With TPSS, we obtain for MnCrFe8B4Si2 (I4/m) (remark: doubtful: it includes the strain energy of another functional's geometry) an energy of mixing from MnFe4B2Si and CrFe4B2Si in the I4/mcm structure of 2.352 meV/atom.